Calculated properties

Q: What does LDA give for ZrWSn2S8 (C2/m)?
A: The D(E) averaged from about 0.4 eV below to about 0.4 eV above EF is 0.381 states/eV per atom.